Calculations on Gd₆FeSb₂ [#189] with DFT-r2SCAN yield a magnetization M of 5.13 μ_B/atom.

Calculations on thenardite-type cadmium orthosilicate with DFT-r2SCAN yield a magnetization M of 0.00 μ_B/atom.